{"compound": "GeBiSbS₄", "system": "two-dimensional crystal, under an in-plane biaxial strain of +2%", "method": "MACE-MPA-0 (machine-learned potential)", "E_strained − E_unstrained [meV/atom]": 5.044, "mean in-plane 2D stress (positive = tensile) [N/m]": 2.012}
{"compound": "monoclinic Co₃Pd", "space_group": "C2/m", "system": "biaxial ε∥ = -0.75%, (001) plane", "method": "MACE-MPA-0 (machine-learned potential)", "E_strained − E_unstrained [meV/atom]": 1.570, "mean in-plane normal stress in the tension-positive convention [GPa]": -2.800}
{"compound": "Co5Cu3", "space_group": "P-6m2", "system": "+2.4% biaxial strain in the (0001) plane", "method": "DFT (PBE)", "remark": "doubtful", "E_strained − E_unstrained [meV/atom]": 12.93}
{"compound": "rhombohedral ordered Hg₀.₅Zn₀.₅Te", "space_group": "R3m", "system": "biaxial ε∥ = +1.2%, (0001) plane", "method": "Stillinger-Weber (force field)", "E_strained − E_unstrained [meV/atom]": 2.378, "mean in-plane normal stress in the tension-positive convention [GPa]": 1.018}
{"compound": "hexagonal Ta₅NbN₆", "space_group": "P-6", "system": "+2.4% axial strain along [11-20] at fixed cross-section", "method": "PET-OMAD-S (machine-learned potential)", "E_strained − E_unstrained [meV/atom]": 9.399, "σ_uniaxial (tensile > 0) [GPa]": 11.07}
{"compound": "trigonal ordered Mg₀.₂₅Cd₀.₂₅Zn₀.₅S", "space_group": "P3m1", "system": "+1.5% strain applied along the [0001] axis", "method": "DFT (PBEsol)", "E_strained − E_unstrained [meV/atom]": 1.400, "σ_uniaxial (tensile > 0) [GPa]": 1.415}
{"compound": "Pb5Ge3O8", "space_group": "Cm", "system": "-1% biaxial strain in the (010) plane", "method": "rev-vdW-DF2", "E_strained − E_unstrained [meV/atom]": 0.685, "mean in-plane normal stress in the tension-positive convention [GPa]": -0.482}
{"compound": "β-sodium disulfide", "space_group": "P6₃/mmc", "system": "biaxial ε∥ = +1%, (0001) plane", "method": "DFT (PBE)", "E_strained − E_unstrained [meV/atom]": 0.971, "mean in-plane normal stress in the tension-positive convention [GPa]": 0.669}
{"compound": "Mg3ZnO4", "space_group": "Pm-3m", "system": "-1% biaxial strain in the (001) plane", "method": "PET-OMat-S (machine-learned potential)", "E_strained − E_unstrained [meV/atom]": 1.730, "mean in-plane normal stress in the tension-positive convention [GPa]": -2.913}
{"compound": "orthorhombic ordered W₀.₅Mo₀.₅", "space_group": "Cmmm", "system": "biaxial ε∥ = +4.5%, (010) plane", "method": "CHGNet 0.3.0 (machine-learned potential)", "E_strained − E_unstrained [meV/atom]": 50.34, "mean in-plane normal stress in the tension-positive convention [GPa]": 9.903}
{"compound": "rhombohedral ordered Hf₀.₅Zr₀.₅C", "space_group": "R-3m", "system": "+2% equibiaxial strain in (0001), other strain components zero", "method": "PET-MAD-S 1.6 (machine-learned potential)", "E_strained − E_unstrained [meV/atom]": 16.11, "mean in-plane normal stress in the tension-positive convention [GPa]": 9.737}
{"compound": "orthorhombic ordered Ba₀.₅Sr₀.₅TiO₃", "space_group": "Pmm2", "system": "biaxial ε∥ = +1%, (100) plane", "method": "DFT (PBEsol)", "E_strained − E_unstrained [meV/atom]": 1.768, "mean in-plane normal stress in the tension-positive convention [GPa]": 2.489}
{"compound": "rhombohedral ordered In₀.₄Ga₀.₄Al₀.₂As", "space_group": "R3m", "system": "+1% strain applied along the [11-20] axis", "method": "PET-OMat-S (machine-learned potential)", "E_strained − E_unstrained [meV/atom]": 0.627, "σ_uniaxial (tensile > 0) [GPa]": 0.772}
{"compound": "trigonal ordered GaP₀.₅As₀.₅", "space_group": "P3m1", "system": "biaxial ε∥ = +0.8%, (0001) plane", "method": "MACE-MPA-0+D3(BJ) (machine-learned potential)", "E_strained − E_unstrained [meV/atom]": 1.465, "mean in-plane normal stress in the tension-positive convention [GPa]": 1.344}
{"compound": "tetragonal Ba₂ScTaO₆", "space_group": "P4/mmm", "system": "biaxial ε∥ = -2.4%, (001) plane", "method": "DFT (r2SCAN)", "E_strained − E_unstrained [meV/atom]": 20.09, "mean in-plane normal stress in the tension-positive convention [GPa]": -10.04}
{"compound": "tetragonal ordered Mg₀.₅Zn₀.₅Te", "space_group": "P-4m2", "system": "+3% equibiaxial strain in (001), other strain components zero", "method": "DFT (PBE)", "E_strained − E_unstrained [meV/atom]": 13.32, "mean in-plane normal stress in the tension-positive convention [GPa]": 2.193}
{"compound": "cubic ordered Ga₀.₇₅Al₀.₂₅N", "space_group": "P-43m", "system": "biaxial ε∥ = -0.8%, (001) plane", "method": "PET-MAD-S 1.6+D3(BJ) (machine-learned potential)", "E_strained − E_unstrained [meV/atom]": 1.207, "mean in-plane normal stress in the tension-positive convention [GPa]": -2.250}
{"compound": "SnSiGe2", "space_group": "P3m1", "system": "+1.6% biaxial strain in the (0001) plane, other dimensions held", "method": "GFN1-xTB (tight binding)", "E_strained − E_unstrained [meV/atom]": 5.588, "mean in-plane normal stress in the tension-positive convention [GPa]": 2.100}
{"compound": "orthorhombic ordered In₀.₅Ga₀.₅P₀.₅Sb₀.₅", "space_group": "Pmm2", "system": "biaxial ε∥ = -1.2%, (100) plane", "method": "DFT (r2SCAN)", "E_strained − E_unstrained [meV/atom]": 3.193, "mean in-plane normal stress in the tension-positive convention [GPa]": -1.576}
{"compound": "Cu3Au-type PdCu₃", "system": "biaxial ε∥ = -1.5%, (001) plane", "method": "PET-MAD-S 1.6 (machine-learned potential)", "E_strained − E_unstrained [meV/atom]": 2.807, "mean in-plane normal stress in the tension-positive convention [GPa]": -2.624}
{"compound": "rhombohedral ordered In₀.₂₅Al₀.₇₅As", "space_group": "R3m", "system": "biaxial ε∥ = +1.6%, (0001) plane", "method": "GFN1-xTB (tight binding)", "E_strained − E_unstrained [meV/atom]": 3.743, "mean in-plane normal stress in the tension-positive convention [GPa]": 1.619}
{"compound": "Sb4S3Te3", "space_group": "C2/m", "system": "+2% biaxial strain in the (001) plane, other dimensions held", "method": "MACE-MPA-0+D3(BJ) (machine-learned potential)", "E_strained − E_unstrained [meV/atom]": 4.048, "mean in-plane normal stress in the tension-positive convention [GPa]": 1.040}
{"compound": "skutterudite LaRu₄P₁₂", "system": "+0.5% strain applied along the [001] axis", "method": "PET-MAD-S 1.6 (machine-learned potential)", "E_strained − E_unstrained [meV/atom]": 0.319, "σ_uniaxial (tensile > 0) [GPa]": 1.292}
{"compound": "orthorhombic Hf₂ZrTaO₈", "space_group": "Pmm2", "system": "biaxial ε∥ = -1%, (001) plane", "method": "DFT (PBE)", "E_strained − E_unstrained [meV/atom]": 4.265, "mean in-plane normal stress in the tension-positive convention [GPa]": -5.803}